Calculated properties

yavapaiite-type BaSnP2O8, +2.4% [001] uniaxial strain | HSE06@PBE | computed smallest direct gap 5.896 eV; vs experimental value: unstrained BaSnP2O8 (C2/m): optical gap 3.65 eV (UV absorption edge, UV-Vis absorption)
CdSc2O4 (Fd-3m) | PBEsol | Poisson's ratio (Hill average) 0.335 | longitudinal speed of sound in a polycrystal 6.852 km/s | transverse speed of sound in a polycrystal 3.417 km/s | elastic Debye temperature 486.2 K
AsAlN2 (P3m1) | SevenNet-l3i5 (machine-learned potential) (remark: doubtful: it relaxed to a cell whose proportions differ from the given one's by over 8%) | formation energy -0.4 eV/atom
Sc2GaY2N5 (I4/mmm), +0.5% [100] uniaxial strain | PBEsol | energy relative to the unstrained cell 0.320 meV/atom | uniaxial stress, positive in tension 1.522 GPa
MgCdZn2S4 (Pm), +3% biaxial strain in the (001) plane | PBEsol+D3(BJ) | mean electron effective mass 0.16 m_e
Na2MgMn3O8 (R-3m) | LDA | mean electron effective mass 1.39 m_e
MoReSe4, sheet | r2SCAN (remark: doubtful: it includes the strain energy of another functional's geometry) | formation energy -0.4 eV/atom
scheelite-type KO4I | PBE0@PBE | computed band gap 5.2 eV